Simulation summary

Crystal, Symmetry, Case, Functional, Result
Sc2SnSe4, Cmcm, 119Sn Mössbauer spectrum, r²SCAN, isomer shift (IS) at the Sn site relative to CaSnO3 or SnO2 3.81 mm/s; quadrupole splitting ΔEQ of Sn -1.77 mm/s; tin electric field gradient (Vzz) 21.3 ×10²¹ V/m²; electric field gradient asymmetry η at the tin nucleus 0.19
Y2AsSe, I41/amd, -, r²SCAN, imaginary part of the dielectric constant due to interband transitions at 3 eV 5.7; imaginary part of the dielectric constant due to interband transitions at 5 eV 7.9